Simulation summary

## rhombohedral In7P2As3Sb2 in R3m
GGA-PBEsol results
formation energy: -0.1 eV per atom

## rhombohedral In3GaGe4O14 in R-3m
r2SCAN+D3(BJ) results
hole mass (harmonic mean over directions): 2.300 m_e
highest zone-centre vibration of the computed cell: 849.3 cm⁻¹

## Mo3C2 in R-3c
GGA-PBEsol results
density of states within about 0.2 eV of the Fermi level: 0.722 states/eV per atom

## monoclinic BaC2 in C2/m
r²SCAN results
volume: 23 Å³ per atom

## trigonal SrMn2Cl6 in P-31m
LDA+U results
largest spin moment on one atom: 4.582 μB

## rhombohedral Y2InC in R-3m
GGA-PBEsol results
formation energy: -0.4 eV per atom

## rhombohedral Zr2CO in R3m
PET-OMAD-S (machine-learned potential) results
volume: 12 Å³ per atom

## orthorhombic K2Na2TiTe4 in C222, (100) plane strained biaxially by -2%
GGA-PBEsol results
remark: without LO-TO splitting
highest zone-center phonon: 288 cm⁻¹